[HSE06] orthorhombic S1 Sc2 Si1 (Cmcm, #63), neutral V_{S}, S-rich growth conditions: formation energy E_f = 4.37 eV
[r2SCAN+rVV10] Sc4C5 (P2/m): computed band gap = 0.00 eV